## 4H-SiC, vanadium substituting for Si, 4H polytype, quasi-cubic (k) Si site, charge -1, 2 unpaired electrons, no free-carrier scattering, 1e20 defects/cm³, 300 K, relaxation-time approximation
HSE06 (partly with r²SCAN force constants) + T-matrix and Boltzmann transport results
remark: the same calculation in r2SCAN missed its lab check on dopants that give free carriers; the defect's scattering is probably a little low; leaves out scattering by the defect's spin or reorientation; from a small supercell, whose images affect the defect strongly
frequency below which phonons contribute 50% of κ<sub>L</sub>: 2.7 THz
cutoff phonon mean free path for 50% accumulation of κ<sub>lat</sub>: 1400 nm

## GaAs, P substituting for Ga (P<sub>Ga</sub>), neutral, 1e20 defects/cm³, 300 K, relaxation-time approximation
PBEsol (partly with r²SCAN force constants) + T-matrix and Boltzmann transport results
remark: the same calculation in r2SCAN missed its lab check; from a small supercell, whose images affect the defect strongly; the force constants are rough
frequency below which phonons contribute 50% of κ<sub>L</sub>: 2.1 THz
cutoff phonon mean free path for 50% accumulation of κ<sub>lat</sub>: 64 nm